DFT results

HSE06 on r2SCAN geometries run on a-InGaZnO4 obtained at a quenching rate of 3 K ps⁻¹, In atom (neighbours O at 2.09, 2.14, 2.20, 2.24, 2.27 and 2.58 Å; nearest metal Ga at 3.14 Å; 4.97 Å from the defect) at an O vacancy holding one H (charge 0; as H on metal; the missing O was bonded to 1 In, 1 Ga and 1 Zn; nearest metals Ga at 2.0 Å, In at 2.0 Å, Zn at 2.1 Å, Zn at 2.8 Å and Ga at 3.0 Å) (remark: a learned potential made the glass; it may ionize in a larger cell; this form is never the stable one in HSE06) finished: net s spin on the atom (in its PAW sphere) = 0.004 electrons, net p spin on the atom (in its PAW sphere) = 0.000 electrons, net d spin on the atom (in its PAW sphere) = 0.000 electrons
r2SCAN on HSE06 geometries run on corundum (alumina), C at the Al position, charge 0, spin 1/2, about C3 symmetry, nucleus: C with 3 O at 1.40 Å, part of the defect and with the most spin finished: net spin on the atom (in its Voronoi cell) = 0.722 electrons
a collision-limit estimate on PBE0-D3(BJ) run on gas-phase reaction Cu(OMe) → Cu + OMe (remark: not checked against measurements) finished: log10 of an upper bound on the high-pressure rate constant in s⁻¹ (200 °C) = -8.4, log10 of an upper bound on the high-pressure rate constant in s⁻¹ (300 °C) = -4.2, log10 of an upper bound on the high-pressure rate constant in s⁻¹ (400 °C) = -1.2
harmonic transition-state theory on RPBE//rev-vdW-DF2 run on surface reaction HCOOH* + Br* ⟶ HCOO* + HBr* on the Mo(321) slab finished: log10 of the forward rate constant in s⁻¹ (200 °C, per site at unit coverages) = -0.2, log10 of the forward rate constant in s⁻¹ (300 °C, per site at unit coverages) = 2.3, log10 of the forward rate constant in s⁻¹ (400 °C, per site at unit coverages) = 4.0, log10 of the backward rate constant in s⁻¹ (300 °C, per site at unit coverages) = 11.9
optB86b-vdW on r2SCAN geometries run on cobalt disilicide (CoSi2) (Fm-3m), Ag at the Si position (remark: not checked against measurements) finished: solution energy (against bulk Ag and bulk Si) = 2.47 eV
PBE0-D3(BJ)/SMD//B3LYP-D4 with no outer waters and a literature proton hydration energy run on aqueous dissociation ([Mn(NH3)(H2O)6]^2+ = [Mn(NH3)(OH)(H2O)4]^+ + H2O + H^+) (remark: the same calculation in ωB97M-V/SMD missed its lab check; the method's mean absolute error on like measurements is 4.1 log units) finished: pKa at 25 °C = 7.4
scalar-relativistic MP2 run on isolated neutral Mg–Pb atom pair, lowest electronic state found, classical scattering by the repulsive part of the potential, by centre-of-mass energy (remark: not checked against measurements) finished: momentum-transfer cross section (at 100 eV) = 4.12 Å²
transition-state theory on r2SCAN+rVV10 run on methylated a-SiO2 (SiOCH model) with 2.8 Si-CH3 and 1.4 OH per nm², reaction O-H* + TiI4 → O-TiI3* + HI, 1.45 nm² cell, gas at 10 Pa (remark: this method missed its lab check on sticking probabilities; one patch of a glass that a learned potential made; the slab may have a lower form) finished: log10 of the net rate per site in s⁻¹, ignoring competing reactions (150 °C) = 0.8, log10 of the net rate per site in s⁻¹, ignoring competing reactions (250 °C) = 0.4, log10 of the net rate per site in s⁻¹, ignoring competing reactions (350 °C) = 0.2, log10 of the net rate per site in s⁻¹, ignoring competing reactions (450 °C) = 0.0
PBE0-D3(BJ)//ωB97X-D3(BJ) run on gaseous ZnH2, name: zinc dihydride (remark: not checked against measurements) finished: vertical ionization energy = 10.65 eV, adiabatic ionization energy = 10.42 eV
PBEsol on r2SCAN geometries run on rhenium (Re) (P6_3/mmc), As solute atom at an Re lattice site near the I2 SF on (0001) (remark: not checked against measurements; the reference site may not be converged) finished: segregation energy (on the site nearest the fault plane, negative if bound) = 0.280 eV, segregation energy (on the lowest site near the fault, negative if bound) = -0.016 eV
r2SCAN on HSE06 geometries run on beta-silicon nitride (P6_3/m), O interstitial defect next to C at the N position, charge +2, spin 1/2, on the N site with 3 Si at a mean 1.73 Å, about C1 symmetry, nucleus: Si with 4 N at 1.70 to 1.92 Å, 2.75 Å from the atom with the most spin (remark: the isotropic part lacks core polarization) finished: isotropic ²⁹Si hyperfine coupling a = -64.3 MHz, axial ²⁹Si hyperfine coupling b (A∥ = a + 2b) = -3.62 MHz
ωB97M-V//ωB97X-D3(BJ) run on gas-phase dissociation GaH2Me⁻ → GaHMe⁻ + H (remark: not checked against measurements) finished: dissociation energy at 0 K = 2.43 eV
DFT (r2SCAN) run on H-Si(111) with one Si-H bond on each topmost Si atom, recoil ejection of SiH from the surface, kick 25° from the outward normal at a random open azimuth to the group SiH as a whole, which has 3 Si-Si bonds to the surface and whose Si lies 1.50 Å below the highest atom, 1.15 nm² cell at 0 K (remark: on a coarse k-mesh that may miss the band edges) finished: computed band gap of the slab (before the kick) = 1.46 eV
HSE06 ΔSCF on r2SCAN+rVV10 geometries run on hydroxylated monoclinic HfO2(-111), with 2.3 terminal OH and 2.3 bridging OH per nm², C atom (in C10H24MoN3; bonded to 3 H and N; one of 2 alike) of the adsorbed product of the step O-H* + Mo(NtBu)2(NMe2)2 → O-Mo(NtBu)2(NMe2)* + HNMe2, coverage 0.76 per nm² (remark: not checked against measurements; the product may have lower forms) finished: core-level C 1s binding-energy shift (relative to C bonded to 3 H and N in gaseous Mo(NtBu)2(NMe2)2) = -0.74 eV
scalar-relativistic r2SCAN run on an isolated pair of neutral V and Tc atoms, lowest electronic state found, positive if the Tc end is positive finished: dipole moment (1.2 Å apart) = -1.51 D, dipole moment (1.3 Å apart) = -1.04 D, dipole moment (1.4 Å apart) = -0.81 D, dipole moment (1.5 Å apart) = -0.67 D, dipole moment (1.6 Å apart) = -0.57 D
ωB97M-V//ωB97X-D3(BJ) run on gas-phase dissociative electron attachment e⁻ + ZnMe(NCO) → ZnMe⁻ + NCO (remark: not checked against measurements) finished: thermochemical threshold energy at 0 K = 3.79 eV